{"compound": "IrSbP", "space_group": "P21/c", "system": "+3% biaxial strain in the (001) plane, other dimensions held", "method": "DFT (PBEsol)", "remark": "without LO-TO splitting", "top zone-centre optical mode [cm-1]": 427}
{"compound": "WRuO4", "space_group": "I41md", "method": "r2SCAN meta-GGA", "remark": "without LO-TO splitting", "top zone-centre optical mode [cm-1]": 875}
{"compound": "Nb2WZr", "space_group": "Fm-3m", "method": "DFT (PBEsol)", "remark": "without LO-TO splitting", "top zone-centre optical mode [cm-1]": 211}
{"compound": "ordered Cd0.4Zn0.6S0.8Se0.2", "space_group": "R3m", "method": "Stillinger-Weber (force field)", "remark": "without LO-TO splitting", "top zone-centre optical mode [cm-1]": 451}
{"compound": "LaGa6AlN8", "space_group": "P-42m", "method": "DFT (PBEsol)", "remark": "without LO-TO splitting", "top zone-centre optical mode [cm-1]": 717}
{"compound": "Cd2Be2S3Se", "space_group": "Amm2", "system": "at 5 GPa", "method": "r2SCAN meta-GGA", "remark": "without LO-TO splitting", "top zone-centre optical mode [cm-1]": 567}
{"compound": "thortveitite (Sc2Si2O7)", "space_group": "C2/m", "method": "r2SCAN+D3(BJ)-ATM", "remark": "without LO-TO splitting", "top zone-centre optical mode [cm-1]": 1166}
{"compound": "CaRbSbI6", "space_group": "P312", "system": "biaxially strained by +0.75% in the (0001) plane", "method": "HSE06 hybrid DFT", "remark": "without LO-TO splitting", "top zone-centre optical mode [cm-1]": 181}